First-principles data

Within r2SCAN+rVV10, orthorhombic yttrium manganese indium selenide (YMnInSe3) (space group Cmcm) is found to have a slope of E_g versus pressure of -105 meV/GPa, a theoretical bandgap volume deformation potential α_V of 3.05 eV, a theoretical dE_g^dir/d ln V of 2.47 eV, a logarithmic volume derivative of the magnetic moment of 0.07 and a bulk modulus B of 29.0 GPa. orthorhombic rubidium lithium vanadium oxide (Rb2LiVO4) (space group Cmc21) was studied in DFT (r2SCAN), where its slope of E_g versus pressure equals 15.7 meV/GPa, its theoretical bandgap volume deformation potential α_V equals -0.59 eV, its theoretical dE_g^dir/d ln V equals -0.60 eV and its bulk modulus B equals 37.6 GPa. orthorhombic CsSeCN (space group Pnma) was studied in r2SCAN+rVV10, where its slope of E_g versus pressure equals -95.1 meV/GPa, its theoretical bandgap volume deformation potential α_V equals 1.53 eV, its theoretical dE_g^dir/d ln V equals 1.56 eV and its bulk modulus B equals 16.1 GPa. tetragonal Ba3Sc2O5F2 (space group I4/mmm) was studied in DFT (r2SCAN), where its slope of E_g versus pressure equals -9.2 meV/GPa, its theoretical bandgap volume deformation potential α_V equals 0.91 eV, its theoretical dE_g^dir/d ln V equals 1.68 eV and its bulk modulus B equals 98.5 GPa. orthorhombic strontium indium phosphide (Sr3InP3) (space group Pnma) was studied in r2SCAN+rVV10, where its slope of E_g versus pressure equals -28.8 meV/GPa, its theoretical bandgap volume deformation potential α_V equals 1.29 eV, its theoretical dE_g^dir/d ln V equals 1.29 eV and its bulk modulus B equals 44.8 GPa. monoclinic C8H11FeO5 (space group P21/m) was studied in r2SCAN+rVV10, where its slope of E_g versus pressure equals -18.0 meV/GPa, its theoretical bandgap volume deformation potential α_V equals 0.43 eV, its theoretical dE_g^dir/d ln V equals 0.50 eV, its logarithmic volume derivative of the magnetic moment equals 0.05 and its bulk modulus B equals 24.1 GPa. Within r2SCAN+rVV10, triclinic C7H9AgF4O4S2 (space group P-1) is found to have a slope of E_g versus pressure of -138 meV/GPa, a theoretical bandgap volume deformation potential α_V of 2.31 eV, a theoretical dE_g^dir/d ln V of 2.05 eV and a bulk modulus B of 16.8 GPa. monoclinic La2TeO5 (space group P21/c) was studied in DFT (r2SCAN), where its slope of E_g versus pressure equals -10.9 meV/GPa, its theoretical bandgap volume deformation potential α_V equals 1.06 eV, its theoretical dE_g^dir/d ln V equals 0.93 eV and its bulk modulus B equals 97.0 GPa.